Compound & System & Theory & Remark & Result \\
\hline
isolated Ni adatom on Al(111) under 1.5% biaxial tensile strain & - & transition-state theory on r2SCAN+rVV10 & not checked against measurements; the prefactor is assumed, and may be tenfold off & rate per path of exchange with a surface atom (25 °C) 1e+11 s⁻¹ \\
the reaction Rh(acac)(cod)* → Rh(cyclo[CCH2CH2CHCHCH2CH2CH])(acac)* + H* on Rh(211) precovered with 1.1 acac per nm² & 1.78 nm² cell, acac: acetylacetonate, cod: 1,5-cyclooctadiene & rev-vdW-DF2 & - & C-H distance in the transition state (breaking bond) 1.61 Å; magnitude of the transition state's imaginary frequency (rigid slab) 730 cm-1; net Bader charge on the adsorbate in the transition state -0.45 e; zero-point correction to the forward barrier -0.12 eV \\
amorphous indium-zinc oxide (1:5 In:Zn) & O atom (bonded to 1 In and 3 Zn; 3.61 Å from the defect) at an O vacancy with one H 2.3 Å away (charge -1; as H on metal; the missing O was bonded to 1 In and 4 Zn; the metals nearest to the vacant site are Zn at 1.5 Å, Zn at 1.7 Å, Zn at 2.0 Å, Zn at 2.4 Å and In at 2.4 Å) & LAK on r2SCAN geometries & such values missed their lab check; a learned potential made the glass; it may ionize in a larger cell; metals trap two of the electrons, and in HSE06 such forms are almost never as stable as charge +1 & quadrupole coupling C_Q of ¹⁷O 2.60 MHz \\
wurtzite AlN with Ca on 25% of the cation sites and Sn on 25% of the cation sites & stress-free, one quasi-random Al24Ca12Sn12N48 cell, uniform polarization reversal through the layered hexagonal structure & HSE06 on r2SCAN+rVV10 geometries & - & theoretical band gap (at the transition state) 1.48 eV \\
aqueous [Fe(C7H5O2)(H2O)5]²⁺ & octahedral, sextet, ligand bound by 1 carboxyl O; ligand, in any protonation state: benzoate & ωB97M-V/SMD//B3LYP-D4 with no outer waters & - & intrinsic atomic orbital charge on Fe 1.97 e; intrinsic atomic orbital charge on the benzoate ligand -0.58 e; mean intrinsic atomic orbital charge per water ligand 0.12 e; intrinsic atomic orbital charge on the most positive H 0.452 e; spin population on Fe 4.37 \\
one additional Ar atom incorporated in an amorphous Ta4N5 matrix & in one cell, at the highest saddle of the easiest endless path, with nearby atoms Ta 2.48, Ta 2.49, N 2.59, Ta 2.62, N 2.65, N 2.71 Å away, without zero-point energy & RPBE on rescaled r2SCAN geometries & not checked against measurements; for H in metallic glasses such barriers are mostly above the measured ones; a learned potential made the glass & activation energy of permeation (per atom, from Ar gas) 7.30 eV; activation energy of diffusion 3.47 eV \\
amorphous LaAlO3 & one Ne atom, at one cell's bottleneck, in a ring of 1 Al, 3 La and 4 O atoms, centred 1.43 Å from the nearest atom of the undisturbed glass, closest contact Ne to O 2.36 Å & transition-state theory on r2SCAN+rVV10 & not checked against measurements; a learned potential made the glass; bonds of the glass change; the top is approximate, as no saddle converged; uncertain by an order of magnitude or more; a real film may be far more permeable & log10 of the permeability in mol/(m s Pa) (that cell's, dilute gas, 25 °C) -49.7; log10 of the permeability in mol/(m s Pa) (that cell's, dilute gas, 200 °C) -36.4; log10 of the permeability in mol/(m s Pa) (that cell's, dilute gas, 400 °C) -29.6 \\
single sheet of InS in the GaSe structure type on a polar single sheet of In2S3 in the α-In2Se3 structure type & supercell of 1×1 on 1×1, strained polar layer, polarization toward the GaSe-type InS that contacts its fourfold-coordinated face & HSE06 on r2SCAN+rVV10 geometries & not checked against measurements & valence band maximum relative to the vacuum above (at 0.25 of the way from Γ to M) -6.043 eV; share of the valence band maximum on layer 1 from the bottom 100 %; share of the valence band maximum on layer 2 from the bottom 0.00 %; conduction band minimum relative to the vacuum above (at Γ) -4.315 eV; share of the conduction band minimum on layer 1 from the bottom 29 %; share of the conduction band minimum on layer 2 from the bottom 71 % \\
CH3CH(CH2)CH3 adsorbed on the θ-phase CuAl2 (101) surface, Al/Cu-terminated & A = 1.41 nm² & optB88-vdW//rev-vdW-DF2 & not checked against measurements & mean formation energy per adsorbate (0.7 per nm², against CH4(g) and H2(g)) 1.95 eV; mean formation energy per adsorbate (1.4 per nm², against CH4(g) and H2(g)) 1.92 eV; mean formation energy per adsorbate (2.1 per nm², against CH4(g) and H2(g)) 1.90 eV; mean formation energy per adsorbate (2.8 per nm², against CH4(g) and H2(g)) 1.88 eV; mean formation energy per adsorbate (3.6 per nm², against CH4(g) and H2(g)) 1.86 eV; mean formation energy per adsorbate (4.3 per nm², against CH4(g) and H2(g)) 1.86 eV \\
amorphous In-Ga-Zn oxide (In:Ga:Zn = 5:1:6) & Zn atom (bonded to 4 O at 1.88 to 2.02 Å), defect-free, quenched sample 6 & r2SCAN with semicore states & such values missed their lab check; a learned potential made the glass & quadrupole coupling C_Q of ⁶⁷Zn 25.9 MHz \\
H-covered Si(001)-(2×1) with unrebonded SB step edges, apart from the reacting sites & reaction SiCl3* + H* → SiCl2* + HCl(g) (elimination from an adsorbed fragment; the group's Cl leaves with the other site's H) at two neighbouring atoms of a step's edge (Si-SiCl3 and Si-H), surface supercell of 4.73 nm² & transition-state theory on RPBE//r2SCAN+rVV10 & not checked against measurements; a lower path may exist & log10 of the rate constant of crossing the barrier in s⁻¹ (400 °C) -7.5; log10 of the rate constant of crossing the barrier in s⁻¹ (600 °C) -2.5; log10 of the rate constant of crossing the barrier in s⁻¹ (800 °C) 0.6; log10 of the rate constant of crossing the barrier in s⁻¹ (1000 °C) 2.8 \\
Sn diffusion along the coincidence-site-lattice interface between Rh(111) and O-terminated α-quartz SiO2(0001) & 13:4 heterointerface supercell, azimuthal angle 13.9°, misfit strain of -1.5% and -1.5% accommodated in SiO2 & DFT-r2SCAN & this method missed its lab check; an idealized interface; metastable, as the host can rebuild around the defect; may depend on the cell's width & activation energy in the easiest direction minus the bulk's -0.87 eV; activation energy in the easiest direction minus the bulk's, plus the segregation energy -1.79 eV \\
OH-terminated α-cristobalite SiO2(101) with 4.9 OH nm⁻² as single silanols & reaction Mg-O-H* + GaMe3 → Mg-O-GaMe2* + CH4 (next cycle's ligand exchange; following O-H* + MgCp2 → O-Mg(C5H5)* + CpH and then O-Mg(C5H5)* + H2O → O-Mg(OH)* + CpH; the grafted Mg is bonded to two O and one OH of the surface), simulation cell of area 1.63 nm² & HSE06-D3(BJ)//r2SCAN+rVV10 & r2SCAN+rVV10 missed its lab check on barriers; a higher saddle may lie on the way; the starting surface has a lower form & activation barrier (from the adsorbed state) 1.36 eV; transition-state energy (relative to the separated reactants) 0.08 eV; reverse barrier (from the adsorbed products) 1.38 eV \\
gaseous AlH2(OH2) & name: aquadihydridoaluminium & G0W0@ωB97X-D3(BJ)//ωB97X-D3(BJ) & not checked against measurements & binding energy of occupied level 7 (counted from the highest, with levels of like energy grouped) 17.8 eV; binding energy of occupied level 8 (counted from the highest, with levels of like energy grouped) 21.2 eV; binding energy of occupied level 9 (counted from the highest, with levels of like energy grouped) 34.8 eV \\
N2 adsorbed on bare monoclinic HfO2(001) & coverage 0.95 per nm², intact & ωB97M-V//r2SCAN+rVV10 & the surface is metastable, as it has a lower form & adsorption energy (negative if bound) -0.38 eV \\
amorphous In-Ga oxide (In:Ga = 2:1) & In atom (bonded to 5 O; 3.51 Å from the defect) at interstitial H (charge -1; as H on metal; nearest metals Ga at 1.5 Å, In at 2.5 Å, Ga at 2.6 Å, Ga at 3.1 Å and In at 3.4 Å) & DFT-r2SCAN & not checked against measurements; a learned potential made the glass; usually not the lowest form at this charge; includes a lasting rearrangement of the glass; without the cell's charged background, about 0.2 eV higher per unit of positive charge; with the core hole its sign may differ & initial-state In 1s binding-energy shift (relative to its element's mean in the defect-free film) -0.04 eV; initial-state In 1s binding-energy shift (relative to the same atom without the defect) -0.11 eV \\
zirconium at the coincidence-lattice interface of ruthenium (0001) with the titanium-terminated (111) face of TiN & solute coverage 1 atom per 1.01 nm², 16:13 coincidence cell, 13.9° rotation, TiN strained 0.3% and 0.3% & RPBE & the same calculation in r2SCAN missed its lab check; an idealized interface, with no sites tried inside the TiN; the conductor would break within itself first & Rice-Wang change in the work of separation per solute atom (negative if embrittling) (solute on the TiN fracture surface) 1.34 eV \\
clean tantalum (110) surface & ordered monolayer of the phosphonic acid C12H11O3P (R-PO(OH)2 → RPO3H* + ½ H2, R = biphenyl-4-yl), packing density 4.35 molecules/nm², 2 per supercell & BEEF-vdW on rev-vdW-DF2 geometries & this kind of calculation missed its lab check; such changes were mostly too negative & change in work function on coating -2.41 eV \\
cubic gallium(III) arsenide & S-on-As substitution next to an O-on-As substitution, charge +1, spin 1/2, about Cs symmetry, nucleus: Ga with 4 As at 2.45 Å, 4.08 Å from the atom with the most spin, mean of 2 alike & PBEsol on HSE06 geometries & this charge is never the stable one; the isotropic part lacks core polarization & isotropic ⁶⁹Ga hyperfine coupling a 81.6 MHz; axial ⁶⁹Ga hyperfine coupling b (A∥ = a + 2b) 5.71 MHz \\
interstitial oxygen near the interface between amorphous HfO2 and the underlying amorphous InGaZn4O7 & 0.1 Å deep in the amorphous HfO2 measured from interface #2, number of bonds: 1 to O for charge +2 e, 2 to Hf and 1 to In for charge -2 e & TASK & one site in one model; shallow levels aren't counted; the defect moves or rebonds away from this site & stable charge with the Fermi level at the VBM of amorphous InGaZn4O7 2 e; stable charge with the Fermi level at the CBM of amorphous InGaZn4O7 -2 e \\
amorphous indium-zinc oxide (1:2 In:Zn) & H atom (neighbours Zn at 1.65 Å (which has 4 O), In at 1.85 Å (4 O); nearest O at 2.57 and 2.69 Å) at an O vacancy with one H 2.4 Å away (charge 0; as H on metal; the missing O was bonded to 2 In and 1 Zn; the metals nearest to the vacant site are In at 1.8 Å, Zn at 1.8 Å, In at 2.4 Å, In at 3.1 Å and Zn at 3.7 Å) & DFT-r2SCAN & not checked against measurements; a learned potential made the glass; this form is never the stable one in HSE06 & isotropic ¹H hyperfine coupling 21.8 MHz; principal ¹H hyperfine value (smallest in size) 20.1 MHz; principal ¹H hyperfine value (middle in size) 20.3 MHz; principal ¹H hyperfine value (largest in size) 25.1 MHz \\
Si–C bond cleavage in the low-k organosilicate cluster model Si(OSiH3)2(OH)–CH3 by OH⁻ with N(CH3)4⁺ in aqueous solution & reactants plus 3 explicit H2O, preformed etchant complex conc. 1 M, associative mechanism & ωB97M-V/SMD//B3LYP-D4 & this method missed its lab check; the change with temperature is unreliable; B3LYP-D4 and ωB97M-V disagree, so the saddle may be misplaced & Gibbs energy barrier at 80 °C (largest rise from the reactants or any minimum reached first) 140.0 kJ/mol; log10 of the Eyring rate per bond in s⁻¹ (80 °C, 1 mol/L of preassociated etchant) -7.8 \\
amorphous indium-gallium oxide (1:5 In:Ga) & O atom (bonded to 1 In and 2 Ga; 2.98 Å from the defect) at an O vacancy holding two H (charge 0; as two H on metals; the missing O was bonded to 1 In and 2 Ga; nearest metals Ga at 2.0 Å, In at 2.0 Å, Ga at 2.4 Å, Ga at 3.0 Å and Ga at 3.2 Å) & LAK on r2SCAN geometries & such values missed their lab check; a learned potential made the glass & quadrupole coupling C_Q of ¹⁷O 4.86 MHz \\
interstitial Cl in amorphous In-Zn oxide (In:Zn = 1:1) & mean over sites, Fermi level at the conduction band minimum, against ½Cl2 & DFT-HSE06 & a learned potential made the glass; not checked against measurements & formation energy (charge -1) -0.38 eV \\